Calculated properties

monoclinic zirconia, pair made of gallium substituting for zirconium and gallium substituting for zirconium, charge -2, atom: O with 1 Ga at 1.96 Å and 2 Zr at 2.14 to 2.17 Å, 2.0 Å from the defect / DFT (r2SCAN) / net Bader charge on O in the ground state: -1.30 e / change in O Bader charge relative to the perfect crystal: 0.06 e